Compound & Case & Theory & Remark & Solute segregation energy at the fracture surface, lowest-energy site of both surfaces, relative to a substitutional site in bulk Cu (negative means attraction to the surface) [eV] \\
\hline
Bi at the Σ11 (113)[11̄0] symmetric tilt grain boundary of fcc Cu & solute coverage of one atom per 0.85 nm² & r²SCAN & not checked against measurements & -3.11 \\